Relaxed structures from a DFT study of these cases:
- a 2-atom Mn cluster on bare CoSi2(111), ending in a Si-Co-Si trilayer
- a single Mn adatom on bare CoSi2(111), ending in a Si-Co-Si trilayer
- a 3-atom Mn cluster on bare CoSi2(111), ending in a Si-Co-Si trilayer
- a 4-atom Mn cluster on bare CoSi2(111), ending in a Si-Co-Si trilayer
- a 5-atom Mn cluster on bare CoSi2(111), ending in a Si-Co-Si trilayer
- a 6-atom Mn cluster on bare CoSi2(111), ending in a Si-Co-Si trilayer

They can include metastable forms and reference structures, such as a clean host or a free molecule. Learned potentials proposed many of the starting structures, and made any amorphous part.

A slab (Co27Mn4Si54, net moment 8.1 μB), relaxed in RPBE with the first 27 atoms held:
85
Lattice="11.2586 0 0 -5.6293 9.7502 0 0 0 26.1" pbc="T T F"
Si 0 0 2
Si 3.753 0 2
Si 7.506 0 2
Si -1.876 3.25 2
Si 1.876 3.25 2
Si 5.629 3.25 2
Si -3.753 6.5 2
Si 0 6.5 2
Si 3.753 6.5 2
Co 0 2.167 2.766
Co 3.753 2.167 2.766
Co 7.506 2.167 2.766
Co -1.876 5.417 2.766
Co 1.876 5.417 2.766
Co 5.629 5.417 2.766
Co -3.753 8.667 2.766
Co 0 8.667 2.766
Co 3.753 8.667 2.766
Si 1.876 1.083 3.532
Si 5.629 1.083 3.532
Si 9.382 1.083 3.532
Si 0 4.333 3.532
Si 3.753 4.333 3.532
Si 7.506 4.333 3.532
Si -1.876 7.584 3.532
Si 1.876 7.584 3.532
Si 5.629 7.584 3.532
Si 0 2.174 5.063
Si 3.759 2.163 5.055
Si 7.5 2.163 5.055
Si -1.87 5.413 5.063
Si 1.87 5.413 5.063
Si 5.629 5.404 5.071
Si -3.742 8.673 5.071
Si 0 8.674 5.056
Si 3.742 8.673 5.071
Co 1.884 1.095 5.922
Co 5.629 1.084 5.905
Co 9.374 1.095 5.922
Co 0 4.333 5.949
Co 3.747 4.321 5.922
Co 7.512 4.321 5.923
Co -1.863 7.584 5.923
Co 1.863 7.584 5.923
Co 5.629 7.583 5.911
Si 0 0.005 6.719
Si -3.748 6.497 6.721
Si 3.748 6.497 6.72
Si 3.757 0.002 6.755
Si 7.502 0.002 6.755
Si 5.629 3.246 6.756
Si -1.873 3.252 6.799
Si 1.873 3.252 6.799
Si 0 6.495 6.799
Si 5.629 1.084 8.236
Si 5.629 7.583 8.248
Si 1.874 1.102 8.256
Si 9.385 1.102 8.256
Si 0 4.333 8.283
Si 3.735 4.327 8.257
Si 7.523 4.327 8.257
Si -1.862 7.572 8.257
Si 1.862 7.572 8.257
Co 0 0.018 9.081
Co 5.629 3.255 9.092
Co -3.738 6.491 9.084
Co 3.738 6.491 9.083
Co -1.88 9.748 9.092
Co 1.88 9.748 9.091
Co -1.876 3.25 9.168
Co 1.876 3.25 9.168
Co 0 6.499 9.168
Si 3.767 2.158 9.791
Si 7.491 2.158 9.791
Si 5.629 5.369 9.831
Si -3.712 8.691 9.83
Si 0 8.683 9.791
Si 3.712 8.691 9.829
Si 0 2.172 9.868
Si -1.872 5.414 9.867
Si 1.872 5.414 9.868
Mn 4.252 6.79 11.434
Mn 7.005 6.791 11.435
Mn 5.629 9.175 11.432
Mn 5.63 7.589 13.46

A slab (Co27Mn5Si54, net moment 4.6 μB), relaxed in r2SCAN+rVV10 with the first 27 atoms held:
86
Lattice="11.2586 0 0 -5.6293 9.7502 0 0 0 26.1" pbc="T T F"
Si 0 0 2
Si 3.753 0 2
Si 7.506 0 2
Si -1.876 3.25 2
Si 1.876 3.25 2
Si 5.629 3.25 2
Si -3.753 6.5 2
Si 0 6.5 2
Si 3.753 6.5 2
Co 0 2.167 2.766
Co 3.753 2.167 2.766
Co 7.506 2.167 2.766
Co -1.876 5.417 2.766
Co 1.876 5.417 2.766
Co 5.629 5.417 2.766
Co -3.753 8.667 2.766
Co 0 8.667 2.766
Co 3.753 8.667 2.766
Si 1.876 1.083 3.532
Si 5.629 1.083 3.532
Si 9.382 1.083 3.532
Si 0 4.333 3.532
Si 3.753 4.333 3.532
Si 7.506 4.333 3.532
Si -1.876 7.584 3.532
Si 1.876 7.584 3.532
Si 5.629 7.584 3.532
Si -0.009 2.169 5.042
Si 3.761 2.17 5.042
Si 7.515 2.166 5.033
Si -1.874 5.417 5.025
Si 1.874 5.413 5.032
Si 5.633 5.421 5.03
Si -3.754 8.65 5.039
Si -0.004 8.661 5.036
Si 3.765 8.668 5.033
Co 1.874 1.079 5.824
Co 7.512 4.338 5.824
Co 1.878 7.585 5.819
Co 5.641 1.08 5.861
Co 9.378 1.084 5.87
Co -0.012 4.344 5.852
Co 3.753 4.344 5.857
Co -1.874 7.567 5.866
Co 5.629 7.577 5.876
Si 3.744 0 6.58
Si 7.508 0.004 6.636
Si 11.256 0.002 6.638
Si -1.876 3.249 6.644
Si 1.865 3.25 6.582
Si 5.621 3.252 6.606
Si 0 6.504 6.641
Si 3.754 6.504 6.651
Si 7.499 6.508 6.66
Si 7.494 4.342 8.022
Si 1.902 7.597 8.011
Si 1.87 1.063 8.097
Si 5.646 1.083 8.137
Si -0.018 4.345 8.131
Si 3.773 4.353 8.137
Si -1.885 7.553 8.147
Si 9.38 1.078 8.152
Si 5.637 7.559 8.163
Co 1.865 3.23 8.864
Co -1.899 9.739 8.902
Co 0.017 0.005 8.955
Co 5.665 3.276 8.96
Co 9.344 3.276 8.99
Co 0.059 6.531 8.991
Co 3.71 6.52 9.02
Co 7.512 6.456 9.037
Co 1.887 9.688 9.026
Si -0.007 2.176 9.51
Si 3.702 2.197 9.526
Si 7.552 2.075 9.643
Si 1.87 5.276 9.61
Si -1.755 5.47 9.638
Si -3.768 8.663 9.581
Si 5.527 5.475 9.675
Si -0.108 8.671 9.656
Si 3.871 8.709 9.669
Mn 7.525 4.351 10.484
Mn 1.893 7.535 10.464
Mn 3.987 0.304 11.286
Mn 5.513 2.615 11.315
Mn 6.821 0.296 11.398

A slab (Co27Mn5Si54, net moment 0.7 μB), relaxed in r2SCAN+rVV10 with the first 27 atoms held:
86
Lattice="11.2586 0 0 -5.6293 9.7502 0 0 0 26.1" pbc="T T F"
Si 0 0 2
Si 3.753 0 2
Si 7.506 0 2
Si -1.876 3.25 2
Si 1.876 3.25 2
Si 5.629 3.25 2
Si -3.753 6.5 2
Si 0 6.5 2
Si 3.753 6.5 2
Co 0 2.167 2.766
Co 3.753 2.167 2.766
Co 7.506 2.167 2.766
Co -1.876 5.417 2.766
Co 1.876 5.417 2.766
Co 5.629 5.417 2.766
Co -3.753 8.667 2.766
Co 0 8.667 2.766
Co 3.753 8.667 2.766
Si 1.876 1.083 3.532
Si 5.629 1.083 3.532
Si 9.382 1.083 3.532
Si 0 4.333 3.532
Si 3.753 4.333 3.532
Si 7.506 4.333 3.532
Si -1.876 7.584 3.532
Si 1.876 7.584 3.532
Si 5.629 7.584 3.532
Si -0.013 2.169 5.035
Si 3.757 2.17 5.037
Si 7.513 2.161 5.019
Si -1.871 5.417 5.026
Si 1.876 5.406 5.026
Si 5.627 5.414 5.023
Si -3.747 8.671 5.027
Si -0.003 8.673 5.026
Si 3.746 8.677 5.02
Co 1.868 1.081 5.842
Co 7.504 4.326 5.835
Co 1.875 7.58 5.83
Co 5.623 7.594 5.843
Co 5.645 1.089 5.86
Co 9.37 1.075 5.879
Co -0.001 4.339 5.868
Co 3.759 4.337 5.881
Co -1.874 7.585 5.866
Si 3.755 0.014 6.624
Si -3.743 6.503 6.622
Si 3.747 6.493 6.637
Si -0.001 0.018 6.661
Si -1.867 3.244 6.666
Si 1.874 3.245 6.653
Si 5.622 3.24 6.675
Si -0.007 6.498 6.663
Si 1.869 9.745 6.671
Si 7.523 4.357 8.037
Si 1.89 7.55 8.029
Si 5.633 7.566 8.036
Si 1.848 1.093 8.126
Si 5.644 1.088 8.146
Si 9.374 1.076 8.162
Si -0.016 4.344 8.157
Si 3.757 4.36 8.167
Si -1.893 7.565 8.153
Co 3.741 0.028 8.912
Co 1.878 3.248 8.957
Co 5.669 3.258 9.027
Co 9.351 3.254 9.007
Co 0.028 6.524 9.01
Co 7.472 6.47 8.997
Co 3.744 6.566 9.041
Co 1.861 9.679 9.026
Co 5.627 9.731 9.005
Si 0.001 2.174 9.536
Si 3.75 2.17 9.53
Si 7.504 2.023 9.647
Si 1.861 5.302 9.717
Si 5.529 5.361 9.738
Si -1.78 5.457 9.672
Si -0.142 8.733 9.652
Si -3.641 8.766 9.703
Si 3.741 8.869 9.88
Mn 5.676 7.65 10.384
Mn 7.554 4.256 10.489
Mn 1.784 7.583 10.452
Mn 3.811 6.467 11.542
Mn -3.573 6.673 11.459

A slab (Co27Mn5Si54, net moment 0.7 μB), relaxed in r2SCAN+rVV10 with the first 27 atoms held:
86
Lattice="11.2586 0 0 -5.6293 9.7502 0 0 0 26.1" pbc="T T F"
Si 0 0 2
Si 3.753 0 2
Si 7.506 0 2
Si -1.876 3.25 2
Si 1.876 3.25 2
Si 5.629 3.25 2
Si -3.753 6.5 2
Si 0 6.5 2
Si 3.753 6.5 2
Co 0 2.167 2.766
Co 3.753 2.167 2.766
Co 7.506 2.167 2.766
Co -1.876 5.417 2.766
Co 1.876 5.417 2.766
Co 5.629 5.417 2.766
Co -3.753 8.667 2.766
Co 0 8.667 2.766
Co 3.753 8.667 2.766
Si 1.876 1.083 3.532
Si 5.629 1.083 3.532
Si 9.382 1.083 3.532
Si 0 4.333 3.532
Si 3.753 4.333 3.532
Si 7.506 4.333 3.532
Si -1.876 7.584 3.532
Si 1.876 7.584 3.532
Si 5.629 7.584 3.532
Si 0 2.162 5.023
Si 3.758 2.165 5.019
Si 7.504 2.153 5.031
Si -1.877 5.423 5.03
Si 1.888 5.425 5.018
Si 5.629 5.422 5.025
Si -3.755 8.665 5.026
Si 0.011 8.673 5.032
Si 3.744 8.666 5.027
Co 0.01 4.341 5.847
Co 7.502 4.324 5.847
Co 1.878 1.081 5.857
Co 5.62 1.091 5.87
Co 9.392 1.078 5.86
Co 3.757 4.335 5.854
Co -1.868 7.592 5.853
Co 1.882 7.57 5.862
Co 5.619 7.591 5.856
Si 1.885 3.248 6.641
Si 9.372 3.244 6.609
Si -3.755 6.502 6.591
Si 1.874 9.745 6.643
Si 5.637 3.247 6.671
Si -0.001 6.516 6.66
Si 3.758 6.509 6.677
Si -1.868 9.746 6.673
Si 5.626 9.742 6.677
Si 0.038 4.309 8.045
Si 1.886 1.126 8.065
Si 9.392 1.081 8.144
Si 3.724 4.31 8.059
Si 7.504 4.301 8.128
Si -1.852 7.606 8.131
Si 1.881 7.564 8.145
Si 5.611 7.594 8.138
Si 5.613 1.091 8.156
Co -1.845 3.261 8.948
Co -3.748 6.493 8.87
Co 1.879 9.74 8.936
Co 0.025 0.003 9.028
Co 3.729 0.002 9.027
Co 5.615 3.278 9.026
Co -0.005 6.478 9.004
Co 3.761 6.475 9.029
Co 1.884 3.255 9.075
Si 0.008 8.668 9.533
Si 3.749 8.667 9.547
Si 7.482 2.125 9.566
Si 5.753 5.494 9.643
Si -3.752 8.517 9.643
Si -1.979 5.536 9.657
Si -0.111 2.095 9.801
Si 3.897 2.083 9.832
Si 1.875 5.611 9.877
Mn -0.075 4.384 10.418
Mn 1.883 0.972 10.502
Mn 3.836 4.385 10.484
Mn 8.866 3.469 11.27
Mn 1.802 3.29 11.61

A slab (Co27Mn5Si54, net moment 10.7 μB), relaxed in r2SCAN+rVV10 with the first 27 atoms held:
86
Lattice="11.2586 0 0 -5.6293 9.7502 0 0 0 26.1" pbc="T T F"
Si 0 0 2
Si 3.753 0 2
Si 7.506 0 2
Si -1.876 3.25 2
Si 1.876 3.25 2
Si 5.629 3.25 2
Si -3.753 6.5 2
Si 0 6.5 2
Si 3.753 6.5 2
Co 0 2.167 2.766
Co 3.753 2.167 2.766
Co 7.506 2.167 2.766
Co -1.876 5.417 2.766
Co 1.876 5.417 2.766
Co 5.629 5.417 2.766
Co -3.753 8.667 2.766
Co 0 8.667 2.766
Co 3.753 8.667 2.766
Si 1.876 1.083 3.532
Si 5.629 1.083 3.532
Si 9.382 1.083 3.532
Si 0 4.333 3.532
Si 3.753 4.333 3.532
Si 7.506 4.333 3.532
Si -1.876 7.584 3.532
Si 1.876 7.584 3.532
Si 5.629 7.584 3.532
Si 0 2.17 5.033
Si 3.757 2.164 5.028
Si 7.501 2.164 5.028
Si -1.874 5.415 5.033
Si 1.874 5.415 5.033
Si 5.629 5.401 5.029
Si -3.739 8.674 5.03
Si 0 8.672 5.028
Si 3.739 8.675 5.029
Co 5.629 7.583 5.803
Co 1.887 1.085 5.856
Co 5.629 1.083 5.857
Co 9.371 1.085 5.856
Co 0 4.333 5.879
Co 3.757 4.323 5.856
Co 7.502 4.324 5.856
Co -1.87 7.592 5.856
Co 1.87 7.592 5.856
Si 0 0.009 6.6
Si -3.745 6.495 6.6
Si 3.744 6.495 6.6
Si 3.761 0.004 6.675
Si 7.498 0.004 6.675
Si 1.88 3.248 6.653
Si 5.63 3.241 6.674
Si 9.379 3.248 6.653
Si 0 6.504 6.654
Si 5.63 7.583 8.031
Si 1.86 1.083 8.142
Si 9.399 1.083 8.142
Si 3.745 4.347 8.142
Si 7.514 4.348 8.141
Si -1.885 7.569 8.142
Si 1.885 7.569 8.142
Si 5.629 1.083 8.15
Si 0 4.333 8.177
Co 1.889 3.243 8.948
Co 9.37 3.243 8.948
Co 0 6.513 8.948
Co 3.793 6.523 8.912
Co 7.466 6.523 8.913
Co 5.629 9.704 8.912
Co 5.63 3.263 8.99
Co -1.888 9.744 8.992
Co 1.888 9.743 8.991
Si 0 2.171 9.597
Si 3.767 2.159 9.575
Si 7.493 2.159 9.575
Si -1.873 5.414 9.598
Si 1.873 5.414 9.597
Si 0 8.682 9.575
Si 5.628 5.359 9.691
Si -3.703 8.694 9.694
Si 3.704 8.696 9.693
Mn 5.629 7.583 10.518
Mn 0.007 0.219 11.319
Mn -3.573 6.375 11.32
Mn 3.559 6.397 11.319
Mn 5.628 7.585 12.825

A slab (Co27Mn5Si54, net moment 0.8 μB), relaxed in RPBE with the first 27 atoms held:
86
Lattice="11.2586 0 0 -5.6293 9.7502 0 0 0 26.1" pbc="T T F"
Si 0 0 2
Si 3.753 0 2
Si 7.506 0 2
Si -1.876 3.25 2
Si 1.876 3.25 2
Si 5.629 3.25 2
Si -3.753 6.5 2
Si 0 6.5 2
Si 3.753 6.5 2
Co 0 2.167 2.766
Co 3.753 2.167 2.766
Co 7.506 2.167 2.766
Co -1.876 5.417 2.766
Co 1.876 5.417 2.766
Co 5.629 5.417 2.766
Co -3.753 8.667 2.766
Co 0 8.667 2.766
Co 3.753 8.667 2.766
Si 1.876 1.083 3.532
Si 5.629 1.083 3.532
Si 9.382 1.083 3.532
Si 0 4.333 3.532
Si 3.753 4.333 3.532
Si 7.506 4.333 3.532
Si -1.876 7.584 3.532
Si 1.876 7.584 3.532
Si 5.629 7.584 3.532
Si -0.011 2.17 5.063
Si 3.755 2.167 5.065
Si 7.511 2.159 5.051
Si -1.871 5.419 5.059
Si 1.876 5.405 5.056
Si 5.624 5.414 5.059
Si -3.745 8.673 5.059
Si -0.008 8.676 5.058
Si 3.745 8.678 5.054
Co 1.869 1.085 5.914
Co 5.643 1.088 5.937
Co 0.002 4.338 5.932
Co 3.755 4.334 5.95
Co 7.502 4.322 5.904
Co -1.873 7.587 5.942
Co 1.87 7.581 5.901
Co 5.623 7.598 5.923
Co 9.372 1.075 5.951
Si -3.744 6.502 6.735
Si 3.745 6.492 6.745
Si 0.003 0.025 6.776
Si 3.753 0.014 6.752
Si -1.861 3.245 6.775
Si 1.875 3.246 6.778
Si 5.615 3.241 6.787
Si -0.009 6.494 6.776
Si 1.87 9.748 6.778
Si 7.521 4.351 8.149
Si 1.881 7.553 8.147
Si 1.854 1.09 8.244
Si 5.633 7.568 8.162
Si 5.648 1.09 8.27
Si 9.383 1.088 8.276
Si -0.016 4.347 8.264
Si 3.756 4.367 8.281
Si -1.892 7.551 8.275
Co 3.747 0.013 9.083
Co 1.879 3.256 9.126
Co 5.657 3.267 9.176
Co 9.359 3.261 9.156
Co 0.027 6.51 9.166
Co 7.474 6.458 9.157
Co 3.737 6.559 9.183
Co 1.881 9.697 9.173
Co 5.627 9.738 9.172
Si 0.003 2.185 9.73
Si 3.747 2.164 9.729
Si 7.509 2.037 9.872
Si -1.772 5.468 9.918
Si -3.627 8.738 9.937
Si -0.134 8.724 9.891
Si 1.864 5.292 9.974
Si 5.494 5.342 10.041
Si 3.747 8.901 10.149
Mn 5.668 7.64 10.509
Mn 7.552 4.279 10.595
Mn 1.813 7.583 10.572
Mn 7.46 6.537 11.649
Mn 3.81 6.656 11.703

A slab (Co27Mn5Si54, net moment 10.4 μB), relaxed in RPBE with the first 27 atoms held:
86
Lattice="11.2586 0 0 -5.6293 9.7502 0 0 0 26.1" pbc="T T F"
Si 0 0 2
Si 3.753 0 2
Si 7.506 0 2
Si -1.876 3.25 2
Si 1.876 3.25 2
Si 5.629 3.25 2
Si -3.753 6.5 2
Si 0 6.5 2
Si 3.753 6.5 2
Co 0 2.167 2.766
Co 3.753 2.167 2.766
Co 7.506 2.167 2.766
Co -1.876 5.417 2.766
Co 1.876 5.417 2.766
Co 5.629 5.417 2.766
Co -3.753 8.667 2.766
Co 0 8.667 2.766
Co 3.753 8.667 2.766
Si 1.876 1.083 3.532
Si 5.629 1.083 3.532
Si 9.382 1.083 3.532
Si 0 4.333 3.532
Si 3.753 4.333 3.532
Si 7.506 4.333 3.532
Si -1.876 7.584 3.532
Si 1.876 7.584 3.532
Si 5.629 7.584 3.532
Si 0 2.168 5.065
Si 3.757 2.164 5.056
Si 7.501 2.164 5.057
Si -1.875 5.416 5.065
Si 1.875 5.416 5.065
Si 5.629 5.401 5.062
Si -3.739 8.675 5.062
Si 0 8.672 5.057
Si 3.739 8.675 5.062
Co 1.886 1.085 5.928
Co 5.629 1.083 5.934
Co 9.373 1.085 5.928
Co 0 4.333 5.949
Co 3.756 4.324 5.928
Co 7.503 4.324 5.928
Co -1.87 7.591 5.928
Co 1.87 7.591 5.928
Co 5.629 7.583 5.873
Si 0 0.006 6.718
Si -3.747 6.497 6.719
Si 3.747 6.497 6.718
Si 3.759 0.004 6.785
Si 7.499 0.004 6.785
Si 1.88 3.248 6.764
Si 5.629 3.243 6.784
Si 9.379 3.248 6.764
Si 0 6.504 6.764
Si 5.629 7.583 8.154
Si 1.859 1.08 8.253
Si 5.629 1.083 8.271
Si 9.399 1.08 8.253
Si 0 4.333 8.289
Si 3.747 4.35 8.253
Si 7.512 4.35 8.253
Si -1.888 7.57 8.253
Si 1.888 7.57 8.253
Co 1.888 3.243 9.111
Co 9.37 3.243 9.111
Co 5.629 3.266 9.149
Co 0 6.513 9.11
Co 3.795 6.525 9.088
Co 7.463 6.525 9.088
Co -1.89 9.743 9.149
Co 1.89 9.742 9.149
Co 5.629 9.701 9.087
Si 0 2.169 9.792
Si 3.768 2.158 9.774
Si 7.491 2.158 9.774
Si -1.874 5.416 9.792
Si 1.874 5.416 9.792
Si 0 8.684 9.774
Si 5.629 5.34 9.927
Si -3.686 8.705 9.928
Si 3.687 8.705 9.928
Mn 5.629 7.584 10.723
Mn 0.001 0.193 11.534
Mn -3.588 6.402 11.536
Mn 3.587 6.405 11.535
Mn 5.631 7.585 13.028

A slab (Co27Mn6Si54, net moment 0.2 μB), relaxed in r2SCAN+rVV10 with the first 27 atoms held:
87
Lattice="11.2586 0 0 -5.6293 9.7502 0 0 0 26.1" pbc="T T F"
Si 0 0 2
Si 3.753 0 2
Si 7.506 0 2
Si -1.876 3.25 2
Si 1.876 3.25 2
Si 5.629 3.25 2
Si -3.753 6.5 2
Si 0 6.5 2
Si 3.753 6.5 2
Co 0 2.167 2.766
Co 3.753 2.167 2.766
Co 7.506 2.167 2.766
Co -1.876 5.417 2.766
Co 1.876 5.417 2.766
Co 5.629 5.417 2.766
Co -3.753 8.667 2.766
Co 0 8.667 2.766
Co 3.753 8.667 2.766
Si 1.876 1.083 3.532
Si 5.629 1.083 3.532
Si 9.382 1.083 3.532
Si 0 4.333 3.532
Si 3.753 4.333 3.532
Si 7.506 4.333 3.532
Si -1.876 7.584 3.532
Si 1.876 7.584 3.532
Si 5.629 7.584 3.532
Si -0.004 2.163 5.035
Si 3.749 2.171 5.033
Si 7.511 2.172 5.032
Si -1.883 5.423 5.029
Si 1.886 5.425 5.032
Si 5.633 5.411 5.031
Si -3.747 8.669 5.033
Si 0.001 8.655 5.032
Si 3.742 8.673 5.032
Co 5.628 1.081 5.809
Co -0.001 4.338 5.814
Co 5.625 7.586 5.81
Co 1.874 1.086 5.873
Co 9.375 1.09 5.875
Co 3.759 4.335 5.87
Co 7.51 4.336 5.86
Co -1.881 7.58 5.871
Co 1.876 7.586 5.878
Si 7.501 0.002 6.649
Si 11.249 0.009 6.617
Si 5.632 3.25 6.623
Si -1.878 3.256 6.636
Si 1.877 3.255 6.619
Si -0.004 6.509 6.646
Si 3.743 6.503 6.645
Si 7.497 6.502 6.628
Si -1.885 9.748 6.62
Si 5.621 1.051 8.001
Si 0.03 4.345 8.004
Si 5.607 7.593 8
Si 1.87 1.087 8.145
Si 3.757 4.345 8.144
Si 7.516 4.33 8.134
Si -1.873 7.581 8.145
Si 9.376 1.081 8.152
Si 1.876 7.587 8.159
Co 3.795 0.021 8.99
Co 7.455 0.033 9.019
Co 5.645 3.182 8.955
Co -1.811 3.288 8.983
Co 1.839 3.296 8.99
Co -0.008 6.456 9.009
Co 3.797 6.525 9.016
Co 7.438 6.524 8.969
Co 5.608 9.687 8.983
Si 7.62 2.247 9.605
Si 3.707 2.265 9.623
Si 5.632 5.274 9.598
Si -2.003 5.487 9.606
Si 1.96 5.499 9.644
Si 0.001 8.558 9.642
Si -3.666 8.671 9.626
Si 3.635 8.718 9.647
Si -0.027 2.069 9.655
Mn 5.666 1.105 10.472
Mn -0.044 4.377 10.466
Mn 5.605 7.531 10.459
Mn 0.487 0.237 11.4
Mn 3.18 0.381 11.374
Mn 1.838 2.672 11.378

A slab (Co27Mn6Si54, net moment 8.1 μB), relaxed in r2SCAN+rVV10 with the first 27 atoms held:
87
Lattice="11.2586 0 0 -5.6293 9.7502 0 0 0 26.1" pbc="T T F"
Si 0 0 2
Si 3.753 0 2
Si 7.506 0 2
Si -1.876 3.25 2
Si 1.876 3.25 2
Si 5.629 3.25 2
Si -3.753 6.5 2
Si 0 6.5 2
Si 3.753 6.5 2
Co 0 2.167 2.766
Co 3.753 2.167 2.766
Co 7.506 2.167 2.766
Co -1.876 5.417 2.766
Co 1.876 5.417 2.766
Co 5.629 5.417 2.766
Co -3.753 8.667 2.766
Co 0 8.667 2.766
Co 3.753 8.667 2.766
Si 1.876 1.083 3.532
Si 5.629 1.083 3.532
Si 9.382 1.083 3.532
Si 0 4.333 3.532
Si 3.753 4.333 3.532
Si 7.506 4.333 3.532
Si -1.876 7.584 3.532
Si 1.876 7.584 3.532
Si 5.629 7.584 3.532
Si -0.01 2.178 5.038
Si 3.756 2.169 5.03
Si 7.505 2.164 5.025
Si -1.871 5.407 5.033
Si 1.871 5.408 5.03
Si 5.628 5.412 5.029
Si -3.756 8.666 5.046
Si -0.002 8.676 5.033
Si 3.752 8.675 5.033
Co 1.875 1.095 5.84
Co 7.501 4.325 5.833
Co -1.872 7.577 5.849
Co 1.873 7.582 5.822
Co 5.632 1.095 5.857
Co 9.368 1.09 5.86
Co 0 4.338 5.884
Co 3.751 4.33 5.851
Co 5.621 7.578 5.865
Si -0.005 0.014 6.588
Si 3.745 0.005 6.577
Si 7.495 0.002 6.627
Si 5.623 3.247 6.649
Si -3.751 6.505 6.606
Si -0.006 6.501 6.649
Si 3.743 6.501 6.627
Si -1.877 3.253 6.655
Si 1.863 3.252 6.658
Si 7.508 4.317 8.036
Si 1.887 7.558 8.021
Si 1.862 1.115 8.12
Si 5.636 1.105 8.134
Si 9.362 1.109 8.133
Si 3.751 4.334 8.059
Si -1.865 7.556 8.127
Si 5.622 7.585 8.128
Si 0 4.337 8.166
Co -0.003 0.028 8.926
Co -1.9 9.747 8.859
Co 1.9 3.255 9.029
Co 5.637 3.285 9.043
Co 9.352 3.271 9.029
Co 0.032 6.538 9.013
Co 3.692 6.482 9.032
Co 7.523 6.459 8.96
Co 1.861 9.703 8.957
Si -3.716 8.683 9.541
Si 7.491 2.046 9.616
Si 3.759 2.051 9.604
Si -0.008 2.183 9.567
Si 5.622 5.497 9.611
Si -0.117 8.742 9.6
Si 3.784 8.758 9.609
Si -1.777 5.478 9.655
Si 1.719 5.335 9.782
Mn 7.548 4.291 10.52
Mn 1.845 7.645 10.493
Mn 3.755 4.281 10.551
Mn 5.773 9.355 11.286
Mn 7.157 6.901 11.354
Mn 4.433 6.978 11.402

A slab (Co27Mn6Si54, net moment 2.8 μB), relaxed in r2SCAN+rVV10 with the first 27 atoms held:
87
Lattice="11.2586 0 0 -5.6293 9.7502 0 0 0 26.1" pbc="T T F"
Si 0 0 2
Si 3.753 0 2
Si 7.506 0 2
Si -1.876 3.25 2
Si 1.876 3.25 2
Si 5.629 3.25 2
Si -3.753 6.5 2
Si 0 6.5 2
Si 3.753 6.5 2
Co 0 2.167 2.766
Co 3.753 2.167 2.766
Co 7.506 2.167 2.766
Co -1.876 5.417 2.766
Co 1.876 5.417 2.766
Co 5.629 5.417 2.766
Co -3.753 8.667 2.766
Co 0 8.667 2.766
Co 3.753 8.667 2.766
Si 1.876 1.083 3.532
Si 5.629 1.083 3.532
Si 9.382 1.083 3.532
Si 0 4.333 3.532
Si 3.753 4.333 3.532
Si 7.506 4.333 3.532
Si -1.876 7.584 3.532
Si 1.876 7.584 3.532
Si 5.629 7.584 3.532
Si -0.005 2.177 5.035
Si 3.755 2.176 5.034
Si 7.504 2.171 5.043
Si -1.873 5.41 5.033
Si 1.876 5.416 5.043
Si 5.626 5.41 5.033
Si -3.753 8.664 5.037
Si 0.004 8.659 5.036
Si 3.747 8.66 5.037
Co 1.873 1.095 5.832
Co 5.623 1.08 5.838
Co 9.382 1.081 5.838
Co 7.504 4.344 5.848
Co -1.878 7.575 5.845
Co 5.625 7.575 5.844
Co -0.006 4.334 5.86
Co 3.756 4.333 5.859
Co 1.873 7.587 5.87
Si 3.752 0.007 6.603
Si 7.5 0.01 6.622
Si 11.246 0.007 6.603
Si 9.37 3.249 6.621
Si 1.87 3.267 6.64
Si 5.631 3.25 6.62
Si 0.002 6.497 6.646
Si 3.737 6.497 6.647
Si 7.5 6.49 6.649
Si 1.875 1.089 8.057
Si 5.607 1.068 8.116
Si 9.403 1.068 8.115
Si 0.01 4.343 8.146
Si 3.741 4.345 8.146
Si 7.505 4.351 8.134
Si -1.873 7.572 8.063
Si 5.624 7.572 8.063
Si 1.876 7.56 8.155
Co 7.503 0.022 8.933
Co 5.636 3.233 8.923
Co 9.368 3.232 8.925
Co -5.613 9.74 8.946
Co -1.9 9.739 8.949
Co 1.873 3.223 8.975
Co -0.033 6.512 8.996
Co 3.78 6.513 8.997
Co 7.503 6.502 9.025
Si 7.499 2.176 9.496
Si 1.87 5.413 9.539
Si -3.759 8.658 9.505
Si -0.065 2.251 9.638
Si 3.81 2.251 9.637
Si -1.88 5.31 9.638
Si 5.622 5.31 9.634
Si 0.093 8.693 9.628
Si 3.648 8.692 9.631
Mn 1.872 1.124 10.633
Mn -1.83 7.561 10.612
Mn 5.572 7.559 10.617
Mn 4.288 0.326 11.385
Mn 10.718 0.325 11.385
Mn -3.755 8.75 12.131
